First-principles data

Au3Ag2MgSc in No. 5; MACE-MPA-0 (machine-learned potential) (remark: without LO-TO splitting); highest Γ-point phonon frequency: 281 1/cm
RuSr2Se4 in No. 139; DFT (PBEsol); calculated band gap: 0.00 eV